Formula; Symmetry; Theory; Result
AlGaP2; P-4m2; PBE; "second-order elastic constant C33 125.7 GPa; second-order elastic constant C44 62.23 GPa; polycrystalline Poisson's ratio ν (Hill average) 0.245; Vickers hardness (empirical model) 7.416 GPa; speed of sound (longitudinal, polycrystalline) 6.784 km s⁻¹; shear sound speed (polycrystalline) 3.945 km s⁻¹"
W3Mo; Fm-3m; PBEsol; density of states within about 0.2 eV of the Fermi energy 0.517 states/eV per atom